r2SCAN with HSE06 band edges run on chalcopyrite zinc silicon arsenide, antisite As on the Si sublattice (As_Si) finished: number of unpaired electrons in the +1 charge state = 0.00, number of unpaired electrons in the 0 charge state = 1, number of unpaired electrons in the -1 charge state = 0.00
r2SCAN with HSE06 band edges run on Mg2Si2As3P in C2, Si on Mg's site finished: number of unpaired electrons in the +2 charge state = 0.00, number of unpaired electrons in the +1 charge state = 1, number of unpaired electrons in the 0 charge state = 0.00